DFT results

With PBEsol on r2SCAN+rVV10 geometries, we obtain for a shorted PbTiO3-based FeCAP (P4mm phase, (001) orientation) with V(001) electrodes (film: 17 cation layers, termination: PbO, electrodes: V (bcc) strained to the film, model: abrupt single-domain) (remark: not checked against measurements; the electrode is strained by up to 7.9%; carriers spilled into the film in r2SCAN+rVV10, so barriers and fields reflect a pinned band edge, not the interface) an out-of-plane electric field in the film (negative if it opposes the polarization) of 0.1 MV/cm. With r2SCAN meta-GGA, we obtain for a Ga atom (with a share of the trapped electrons; neighbours O at 1.92, 1.93 and 1.96 Å; nearest metal Ga at 2.58 Å; 1.51 Å from the defect) at an O vacancy (charge 0; the missing O was bonded to 2 Ga and 1 Zn; nearest metals Ga at 1.5 Å, Ga at 1.6 Å, Zn at 2.1 Å, Zn at 3.4 Å and Ga at 3.5 Å) in amorphous In-Ga-Zn oxide (In:Ga:Zn = 1:2:1) (remark: a learned potential made the glass) a gain of s electrons in the atom's sphere (relative to the same atom without the defect) of 0.10. Calculations on interstitial B at the Σ7 (321)[-111] symmetric tilt grain boundary in bcc W (0 K tensile test normal to the grain boundary with no lateral cell relaxation, one B atom for every 0.38 nm² of boundary, 60-site bicrystal model measuring 5.5 Å in its narrowest direction with a boundary every 13 Å) with DFT (PBEsol) (remark: not checked against measurements) yield a change in the ideal tensile strength from the clean boundary's of 18.3 %. With rev-vdW-DF2, we obtain for Pt(CO)2* decomposition to Pt(CO)* + CO* on an Si-terminated PtSi(011) slab with axes labelled so that b < a < c a Pt-C distance in the transition state (breaking bond) of 2.75 Å, a magnitude of the transition state's imaginary frequency (rigid slab) of 92 cm-1, a net Bader charge on the adsorbate in the transition state of -0.58 e and a zero-point correction to the forward barrier of -0.02 eV. Calculations on a defect pair of Li incorporated on the Ga sublattice and a N-site vacancy in wurtzite GaN (total spin moment of 1 μB in the 0 charge state and 0 μB in the -1 charge state, with a metastable structure in the -1 charge state) with HSE06 hybrid DFT (remark: one charge is never the lowest (negative U); such values missed their lab check) yield an emission width at 0 K (electron capture at charge 0) of 0.42 eV. With RPBE//rev-vdW-DF2, we obtain for the surface reaction NH3(ads) + Br(ads) → NH2(ads) + HBr(ads) on Mo(110) bearing 6.2 preadsorbed Br per nm² (slab area 1.12 × 10⁻¹⁴ cm² per cell) (remark: not checked against measurements) a reaction energy (each species adsorbed separately) of 1.64 eV. With B3LYP-D4/C-PCM, we obtain for the aqueous cleavage of the Si-O bond of Si(OSi(OH)3)2F-OSi(OH)3 (a cluster model of SiO2) by OH⁻ (with 3 extra explicit water molecules and 1 M etchant, via an associative route) (remark: this method missed its lab check) a Gibbs energy rise at 25 °C (between the two points that set ωB97M-V's barrier) of 71.5 kJ/mol. With r2SCAN meta-GGA, we obtain for an In atom (bonded to 6 O; 2.77 Å from the defect) (the higher in shift of 2 such) at interstitial H (charge -1; as a hydroxyl; nearest metals Zn at 2.4 Å, Zn at 2.6 Å, Ga at 2.7 Å, In at 2.8 Å and In at 2.8 Å) in amorphous indium gallium zinc oxide with an atomic ratio of In:Ga:Zn = 4:2:3 (remark: not checked against measurements; a learned potential made the glass; metals trap two of the electrons, and in HSE06 such forms are almost never as stable as charge +1; without the cell's charged background, about 0.2 eV higher per unit of positive charge; with the core hole its sign may differ) an initial-state In 1s binding-energy shift (relative to its element's mean in the defect-free film) of 0.29 eV and an initial-state In 1s binding-energy shift (relative to the same atom without the defect) of 0.23 eV. Calculations on COH(a) → CO(a) + H(a) on the Ni(111) facet with r2SCAN+rVV10//rev-vdW-DF2 (remark: the same calculation in rev-vdW-DF2 missed its lab check) yield an activation barrier from the adsorbed reactant of 1.07 eV. With r2SCAN-D4//ωB97X-D3(BJ), we obtain for the gas-phase dissociative ionization e⁻ + CF2I → CF2 + I⁺ + 2 e⁻ (remark: not checked against measurements) a thermochemical threshold energy at 0 K of 11.56 eV. With r2SCAN on r2SCAN+rVV10 geometries, we obtain for a Cl atom (in Cl3Zr; bonded to Zr; one of 3 alike) of reacted ZrCl4 (split into Cl3Zr (on O) and Cl (on Si)) on dehydrated a-SiO2 (strained, exposed Si sites, 1.4 free OH nm⁻²) (surface coverage 0.69 nm⁻²) (remark: one small patch, and a learned potential made the glass; the surface is metastable, as it has a lower form; other products may be lower) a Bader charge of Cl (ground state) of -0.61 e, a Bader charge of Cl (with the core hole, counting its charge) of 0.10 e and an adsorbate's gain of Bader electrons with the core hole (which overstates the charge transfer) of 0.13. With r2SCAN+rVV10, we obtain for a freestanding (001)-oriented tetragonal HfO2 (P42/nmc) thin film with a thickness of 4 cation layers (orientation given for a 3.6 × 3.6 × 5.2 Å bulk cell, each surface carrying 2 adsorbed H2O per 25 Å²) (remark: not checked against measurements; the film left that phase as it relaxed, and what it became depends on the search) a change from the bulk in the spacing between cation layers 1 and 2 (counted from the surface, mean of both faces) of 2.0 % and a change from the bulk in the spacing between cation layers 2 and 3 (counted from the surface, mean of both faces) of 1.4 %. Calculations on an ordered monolayer of the sulfonic acid C18H38O3S (R-SO3H → RSO3* + H*, R = octadecyl, H* on a surface anion) on adsorbate-free α-Al2O3(0001) (areal density 2.56 nm⁻², 1-molecule supercell) with BEEF-vdW on rev-vdW-DF2 geometries (remark: this kind of calculation missed its lab check; such changes were mostly too negative) yield a change in work function on coating (the step in the vacuum level, with no band bending) of -0.23 eV. With r2SCAN meta-GGA, we obtain for an isolated 2.97 nm thick (101) slab of WSi2 in I4/mmm, No. 139 (30 atomic layers thick, Si surface and W subsurface layers on each side, 0.99 Å apart before relaxation) (remark: not checked against measurements) an excess energy over the bulk crystal (0 K) of 0.128 eV/atom and an excess energy per nominal surface area (0 K) of 2.26 J/m². With RPBE//rev-vdW-DF2, we obtain for AlF2I adsorbed on the (110) facet of Al3Ta with Al as the terminating layer (remark: the same calculation in rev-vdW-DF2 missed its lab check) an adsorption energy (negative if bound) of -1.75 eV and a formation energy (against Al(s), HF(g), HI(g) and H2(g)) of -4.99 eV. Calculations on the Cl–Cd pair (neutral atoms, isolated) (lowest state found, referenced to the free atoms) with scalar-relativistic LDA (remark: not checked against measurements) yield an interaction energy (0.7 Å apart) of 515.1 eV, an interaction energy (0.8 Å apart) of 305.3 eV, an interaction energy (0.9 Å apart) of 185.7 eV, an interaction energy (1 Å apart) of 116.9 eV, an interaction energy (1.1 Å apart) of 75.60 eV and an interaction energy (1.2 Å apart) of 49.41 eV. Calculations on gaseous SiFI (name: fluoroiodosilylene) with r2SCAN-D4//ωB97X-D3(BJ) (remark: this method's mean absolute error is over its lab check's limit) yield a vertical ionization energy of 9.42 eV. Calculations on the gas-phase reaction TaEt4 → TaEt3 + Et with ωB97M-V//PBE0-D3(BJ) (remark: a ground state's spin is unsure) yield a bond dissociation enthalpy at 298 K of 281.1 kJ/mol, a Gibbs energy of reaction at 298 K and 1 bar of 230 kJ/mol, a Gibbs energy of reaction at 500 K and 1 bar of 192 kJ/mol and a Gibbs energy of reaction at 700 K and 1 bar of 154 kJ/mol. With HSE06 hybrid DFT, we obtain for a vacancy of Se beside a vacancy of Se across the layer in free-standing monolayer 2H-WSe2 (remark: such sites, shapes and spins missed their lab check) a net spin moment (charge 0) of 0.0 μB, a net spin moment (charge -1) of 1 μB and a net spin moment (charge -2) of 0.0 μB. With r2SCAN-D4//ωB97X-D3(BJ), we obtain for gaseous CH3 (name: methyl radical) (remark: this method's mean absolute error is over its lab check's limit) an adiabatic electron affinity of -0.13 eV. With DD-r2SCAN + one-dimensional multiphonon theory with HSE06 coupling, we obtain for a Ga-site vacancy in monoclinic Ga2O3 (at the Ga site with 4 O neighbors (average distance 1.84 Å), spin moment 1 μB in the -2 charge state and 0 μB in the -3 charge state, with the -3 charge state in a metastable structure) (remark: one charge is never the lowest (negative U); an unsure charge correction; such values missed their lab check badly, and real capture can be far faster) a direct multiphonon capture cross-section at 300 K (electron capture at charge -2) of 1.1e-20 cm². Calculations on one Cl atom replacing one O atom in amorphous In-Zn oxide (In:Zn atomic ratio 5:1) (at an O site with original In–O bond lengths of 2.10, 2.11 and 2.15 Å, E_F at the CBM, referenced to ½Cl2 and ½O2) with r2SCAN meta-GGA (remark: a learned potential made the glass; not checked against measurements; one site in one model; may include the glass's own relaxation) yield a formation energy (charge +1) of 0.66 eV. Calculations on one Zr atom on free-standing graphene with a four-atom vacancy (one C plus its three nearest neighbours removed) whose 6 rim atoms each carry one H with RPBE on r2SCAN+rVV10 geometries (remark: not checked against measurements; assumes that the spin changes freely; leaving the opening costs more) yield a barrier to pass through the sheet from where it lands of 0.30 eV and a barrier to pass through the sheet from its deepest site of 0.49 eV. Calculations on dissociative ionization of gaseous Si(SiCl3)Cl2 by electron impact to give SiCl2 + SiCl3⁺ + 2 e⁻ with CCSD(T)//ωB97X-D3(BJ) (remark: not checked against measurements) yield a thermochemical threshold energy at 0 K of 9.36 eV. Calculations on the ligand dissociation step CpAl(N(CH3)2) → Al(N(CH3)2) + Cp on IrAl(110) (Al/Ir-terminated, all species adsorbed) with rev-vdW-DF2 (remark: this method puts whole depositions too far uphill) yield a reaction energy (each species adsorbed separately) of 0.06 eV. With RPBE on rescaled r2SCAN geometries, we obtain for an isolated 1.77 nm thick (001) slab of NbAs in I4_1md, No. 109 (12 atomic layers thick, inequivalent surfaces, Nb termination on top, in-plane current along the less conductive <100> direction at 300 K) (remark: not checked against measurements) a ballistic conductance per width of 5.93 G₀/nm, a ballistic conductance per cross-sectional area of 0.258 ×10¹⁵ S/m², a ratio to the bulk's ballistic conductance per area of 4.83, a ratio to the bulk's conductivity (at the same constant relaxation time) of 3.34 and a share of the ballistic conductance in the majority spin channel of 50 %. Calculations on the Σ5 (310)[001] symmetric tilt grain boundary in L1_2-type Al3Sc doped with interstitial oxygen (0.95 solutes per nm² of boundary) with LAK + Landauer transport (remark: the same calculation in r2SCAN missed its lab check on pure metals' clean boundaries; may not be converged) yield a specific resistance added to the clean boundary's of 0.060 fΩ m², a specific resistance of 1.87 fΩ m², a mean electron reflection probability of 51.9 % and a Landauer conductance per area of 0.2777 ×10¹⁵ S/m². With r2SCAN+rVV10, we obtain for Ca/Zr co-substituted wurtzite AlN with cation-site fractions of 25% Ca and 25% Zr (zero pressure, one Al24Ca12Zr12N48 SQS) a volume per cation site of 26.16 Å³, a c/a ratio of 1.497 and a mean internal parameter u of 0.4026. With r2SCAN+rVV10, we obtain for layered hexagonal (held flat) AlN with Zn on 6.25% of the cation sites and compensating vacancies on 2.08% of the N sites (stress-free, one quasi-random Al45Zn3N47 cell) a mean Bader charge of Al of 2.52 e, a mean Bader charge of Zn of 1.12 e and a mean Bader charge of N of -2.49 e. Calculations on the fifth intermediate in the aqueous cleavage of the Si-N bond of Si(NH2)3-N(SiH3)2 (a cluster model of silicon nitride) by water (helped by HF) (3 further explicit waters, etchant at 1 mol/L, associative path; at this point: adduct) with B3LYP-D4/C-PCM yield a Si-N distance (bond to the leaving group) of 1.821 Å. Calculations on an O atom (bonded to 3 Ga and 1 Zn; 3.14 Å from the defect) at an O vacancy holding one H (charge +1; as H on metal; the missing O was bonded to 1 In and 3 Zn; nearest metals Zn at 1.9 Å, Zn at 1.9 Å, Zn at 2.3 Å, In at 2.4 Å and Ga at 3.6 Å) in melt-quenched amorphous InGaZnO4 (quench rate 270 K/ps) with LAK on r2SCAN geometries (remark: such values missed their lab check; a learned potential made the glass) yield a quadrupole coupling C_Q of ¹⁷O of -2.88 MHz. Calculations on an isolated pair of neutral Si and Pd atoms (lowest electronic state found, spin-unrestricted) with scalar-relativistic PBE0 (remark: unlike r2SCAN's) yield a net number of unpaired spins (0.7 Å apart) of 0.00.